Simulation summary

hydroxylated (101) face of α-cristobalite SiO₂ with 4.9 OH nm⁻² present as single silanols, band of the antisymmetric C-H stretch of CH3 bonded to Ga (4 modes per cell) at the reacting site after the step O-SiMe3* + GaMe3 → O-GaMe2* + SiMe4 (earlier: SiMe3(NMe2) binds at O-H and loses NMe2 as HNMe2), 1.6 nm² supercell by r2SCAN+rVV10 (remark: the product may have lower forms) => average length of the stretching bonds 1.092 angstrom, axial component of the bond's Cartesian interatomic force constant 30.5 eV/Å²